Computed values

DD-RSH-CAM gives Ba on Hf's site in HfZrO4 [P21] (an ordered alloy) (remark: this charge state isn't settled) a r_min(Ba–O), charge state q = -2 of 2.30 angstrom and a magnitude of the Ba displacement from its lattice site for defect charge -2 of 0.17 angstrom.
RPBE//rev-vdW-DF2 predicts that the reaction Cu(hfac)(vtms)* + H* → Cu(vtms)* + Hhfac* on Al/Cu-terminated θ-CuAl2(101) (Hhfac: hexafluoroacetylacetone (enol), hfac: hexafluoroacetylacetonate, vtms: vinyltrimethylsilane, SiC5H12) (remark: this method puts whole depositions too far uphill) has a surface reaction energy ΔE, each adsorbate in its own cell of -0.13 eV.
r2SCAN ΔSCF on r2SCAN+rVV10 geometries gives a Cl atom (in Cl3Si; bonded to Si; Cl-Si 2.02 Å; one of 2 alike) of the adsorbed product of the step Si2Cl6 → SiCl3* + SiCl3* (SiCl3 = trichlorosilyl) on clean AlN(101̄0) (at a coverage of 1.08/nm²) (remark: its lab check passed, but had no case like this; the product may have lower forms) a Cl 2p3/2 BE (vs. E_vac of the adsorbate-free surface, one-point calibration to experiment) of 205.14 eV.
PBEsol gives polar orthorhombic (Pca21) ZrO₂ with Sc on 6.25% of the cation sites and Mo on 3.12% of the cation sites (no applied stress, Zr₂₉Sc₂MoO₆₄ quasirandom supercell (one configuration), homogeneous reversal via polar-spacer layer interchange) (remark: the same calculation in r2SCAN+rVV10 missed its lab check; another path to the same state is lower; real films switch at far lower fields) a homogeneous-switching coercive field from the path's steepest slope, forward of 14.3 MV/cm and an E_c (intrinsic, max. path slope, backward) of 12.7 MV/cm.